Calculated properties

- NiNaSO4F in C2/c, #15, sodium-site calcium (CaNa), 1 out of 4: PBEsol (remark: not the ground state) substitution energy -2.2 eV
- Ag6AsPSe8 in Pm, #6: HSE06 calculated band gap 1.1 eV
- Sn4VS3Se7 in P3m1, #156, tin-site indium (In_Sn) (site 2 of 4), 1 out of 12: HISS (remark: doubtful: the cells may differ in a second way, such as a distortion that only some of them made, so their differences needn't come from the stated change) net spin moment of the cell 3.987 μB
- Nb2Pd9Sb in P4/mmm, neutral Pd vacancy (site 2 of 4), 24-atom cell, from the pure elements: LDA (remark: doubtful: it includes the strain energy of another functional's geometry) formation energy 2.8 eV
- PdMgSrSi2(100) surface in I-4m2, #119, 6.3 Å thick layer: r2SCAN surface energy 1.1 J/m²
- Al3Cu7Ca2 in P2/m, #10, neutral calcium vacancy defect (VCa), 24-atom simulation cell, with respect to the elemental phases: r2SCAN formation energy 3.1 eV
- CuNi4Sc in F-43m, #216, neutral copper on the scandium site (CuSc), supercell size: 24 atoms: r2SCAN density of states within about 0.4 eV of the Fermi level 0.924 states/eV per atom
- PdBaO3 in C2/m, #12: MACE-MPA-0+D3(BJ) (machine-learned potential) volume 15 Å³ per atom
- LaIrGeN in P4/nmm, (100) surface, 6.0 Å film: PBEsol surface energy 1.5 J/m²
- NbZrTe4 in C2/m, #12, neutral zirconium on the niobium site (ZrNb), 36-atom simulation cell, with respect to the elemental phases: rev-vdW-DF2 (remark: doubtful: it includes the strain energy of another functional's geometry) formation energy -1.6 eV
- MgV2Cl6 in C2/m, sheet, 1 layer: PBEsol+DMFT (remark: not the ground state) largest lasting moment of a d shell in the paramagnet 2.971 μB, largest instantaneous moment of a d shell 3.046 μB
- ordered Mg0.75Zn0.25Pt in Fmmm, #69: HLE17 density of states within about 0.4 eV of the Fermi level 0.227 states/eV per atom